| crystal | symmetry | system | functional | remark | result |
|---|---|---|---|---|---|
| tetragonal NaHI2 | I4/mcm, #140 | - | HSE06 | - | calculated smallest valence-to-conduction band gap at the same k-point 4.087 eV |
| rhombohedral FeInF6 | R-3, #148 | - | LDA+U | not the ground state | largest on-site spin moment 4.235 μ_B |
| monoclinic Li2CrOBr5 | Cm, #8 | - | HSE06 | - | calculated Eg 2.1 eV |
| Hf2TiRh | P4/mmm | - | RPA@r²SCAN | - | formation energy from the elements -0.4 eV per atom |
| hexagonal Zn4InGaO7 | P63/mmc, #194 | - | MACE-MPA-0 (machine-learned potential) | - | volume 12 Å^3/atom |
| InGa3As4 | Pmm2 | +0.5% biaxial strain in the (010) plane | PBEsol | - | minimum optical phonon frequency ω_min at the Γ point (imaginary modes negative) 53.88 cm^-1 |
| tetragonal Ca2SbH | P4/nmm, #129 | - | PBEsol | - | cell parameter a 4.537 Å; length of lattice vector c 8.556 Å; volumetric mass density 3.827 g/cc; ⟨dNN⟩ 2.507 Å |
| LaNiO3 | Imma | +0.75% shear strain between [010] and [001] | PBEsol+DMFT | - | largest long-lived d-shell local moment in the paramagnetic state 0.553 μ_B; maximum equal-time d-shell moment 1.345 μ_B; quasiparticle mass renormalization 2.609 |